{"compound": "ordered Mo0.5W0.5Pt5", "space_group": "C2/m, No. 12", "method": "AM05", "remark": "doubtful: it includes the strain energy of another functional's geometry", "mixing energy relative to WPt5 and MoPt5 in the Cmmm structure [meV/atom]": -0.369}